Computed values

V7Al45 (space group C2/m, no. 12) / RPBE//rev-vdW-DF2 (remark: not checked against measurements) / ΔGf(200 °C), harmonic approximation -0.132 eV atom⁻¹ / ΔGf(300 °C), harmonic approximation -0.128 eV atom⁻¹ / ΔGf(400 °C), harmonic approximation -0.124 eV atom⁻¹
MnP-type platinum monosilicide / optB88-vdW//rev-vdW-DF2 (remark: not checked against measurements) / ΔGf(200 °C), harmonic approximation -0.591 eV atom⁻¹ / ΔGf(300 °C), harmonic approximation -0.593 eV atom⁻¹ / ΔGf(400 °C), harmonic approximation -0.595 eV atom⁻¹
Ta3Si (space group P42/n) / optB88-vdW//rev-vdW-DF2 (remark: not checked against measurements) / ΔGf(200 °C), harmonic approximation -0.351 eV atom⁻¹ / ΔGf(300 °C), harmonic approximation -0.347 eV atom⁻¹ / ΔGf(400 °C), harmonic approximation -0.343 eV atom⁻¹
Co3Si (space group P63/mmc) / RPBE//rev-vdW-DF2 (remark: not checked against measurements) / ΔGf(200 °C), harmonic approximation -0.219 eV atom⁻¹ / ΔGf(300 °C), harmonic approximation -0.218 eV atom⁻¹ / ΔGf(400 °C), harmonic approximation -0.218 eV atom⁻¹
PtF5 (platinum(V) fluoride) (space group P2_1/c, no. 14) / RPBE//rev-vdW-DF2 (remark: not checked against measurements; open d shells are described poorly without a U) / formation free energy at 200 °C including harmonic vibrational contributions, with solid Pt and F2 gas at 1 bar as reference states -0.754 eV atom⁻¹ / formation free energy at 300 °C including harmonic vibrational contributions, with solid Pt and F2 gas at 1 bar as reference states -0.689 eV atom⁻¹ / formation free energy at 400 °C including harmonic vibrational contributions, with solid Pt and F2 gas at 1 bar as reference states -0.625 eV atom⁻¹
Zr7P4 (space group C2/m, no. 12) / rev-vdW-DF2 (remark: not checked against measurements) / formation free energy at 200 °C with harmonic phonons, referenced to solid Zr and black phosphorus -1.195 eV atom⁻¹ / formation free energy at 300 °C with harmonic phonons, referenced to solid Zr and black phosphorus -1.188 eV atom⁻¹ / formation free energy at 400 °C with harmonic phonons, referenced to solid Zr and black phosphorus -1.182 eV atom⁻¹
AlH3 (space group R-3c) / RPBE//rev-vdW-DF2 (remark: not checked against measurements) / formation free energy at 200 °C including harmonic vibrational contributions, with solid Al and H2 gas at 1 bar as reference states 0.330 eV atom⁻¹ / formation free energy at 300 °C including harmonic vibrational contributions, with solid Al and H2 gas at 1 bar as reference states 0.382 eV atom⁻¹ / formation free energy at 400 °C including harmonic vibrational contributions, with solid Al and H2 gas at 1 bar as reference states 0.435 eV atom⁻¹
Hf2Al (space group I4/mcm, no. 140) / RPBE//rev-vdW-DF2 (remark: not checked against measurements) / ΔGf(200 °C), harmonic approximation -0.257 eV atom⁻¹ / ΔGf(300 °C), harmonic approximation -0.254 eV atom⁻¹ / ΔGf(400 °C), harmonic approximation -0.251 eV atom⁻¹
TaCl4 (tantalum(IV) chloride) (space group C2/m, no. 12) / r2SCAN+rVV10//rev-vdW-DF2 (remark: not checked against measurements) / formation free energy at 200 °C including harmonic vibrational contributions, with solid Ta and Cl2 gas at 1 bar as reference states -1.295 eV atom⁻¹ / formation free energy at 300 °C including harmonic vibrational contributions, with solid Ta and Cl2 gas at 1 bar as reference states -1.231 eV atom⁻¹ / formation free energy at 400 °C including harmonic vibrational contributions, with solid Ta and Cl2 gas at 1 bar as reference states -1.168 eV atom⁻¹
o-trizirconium tetranitride / r2SCAN+rVV10//rev-vdW-DF2 (remark: not checked against measurements) / formation free energy at 200 °C including harmonic vibrational contributions, with solid Zr and N2 gas at 1 bar as reference states -1.624 eV atom⁻¹ / formation free energy at 300 °C including harmonic vibrational contributions, with solid Zr and N2 gas at 1 bar as reference states -1.570 eV atom⁻¹ / formation free energy at 400 °C including harmonic vibrational contributions, with solid Zr and N2 gas at 1 bar as reference states -1.518 eV atom⁻¹
Rh2Al5 (space group P63/mmc) / RPBE//rev-vdW-DF2 (remark: not checked against measurements) / ΔGf(200 °C), harmonic approximation -0.712 eV atom⁻¹ / ΔGf(300 °C), harmonic approximation -0.709 eV atom⁻¹ / ΔGf(400 °C), harmonic approximation -0.706 eV atom⁻¹
PdP2 (space group C2/c) / rev-vdW-DF2 (remark: not checked against measurements; counts from a falsely ferromagnetic state of an element) / formation free energy at 200 °C with harmonic phonons, referenced to solid Pd and black phosphorus -0.427 eV atom⁻¹ / formation free energy at 300 °C with harmonic phonons, referenced to solid Pd and black phosphorus -0.422 eV atom⁻¹ / formation free energy at 400 °C with harmonic phonons, referenced to solid Pd and black phosphorus -0.418 eV atom⁻¹